Simulation summary

When a surface Ti atom (bonded to 7 Si, and to N of the adsorbate; 0.1 Å below the adsorbate-free surface's top heavy atom) beside intact adsorbed NH on clean C54 TiSi2(001) surface (adsorbed at an areal density of 0.64/nm²) is calculated with RPBE ΔSCF on r2SCAN+rVV10 geometries (remark: its lab check passed, but had no case like this; the thin slab distorts; the surface is metastable, as it has a lower form; its calibration, in a metal, may not carry over), the core-level Ti 2p3/2 binding energy (from the Fermi level, calibrated to one measured line) is 453.76 eV. We ran PBEsol ΔSCF on r2SCAN+rVV10 geometries on a Ti atom (in F3Ti; bonded to 3 F, and to N of the surface) of the adsorbed product of the step N-H* + TiF4 → N-TiF3* + HF on TiN(111) with NH adsorbed at 100% of the lattice positions that the next N atoms would occupy (adsorbed at an areal density of 1.08/nm²) (remark: its lab check passed, but had no case like this; an idealized termination; its calibration, in a metal, may not carry over; the product may have lower forms; less sure for a transition metal in a compound) and found that its core-level Ti 2p3/2 binding energy (from the Fermi level, calibrated to one measured line) is 456.21 eV.